Calculated properties

PtSiTa [Pnma] by PBEsol, at 300 K with vibrations → PBEsol volume at 300 K including vibrational effects 15.04 A^3/atom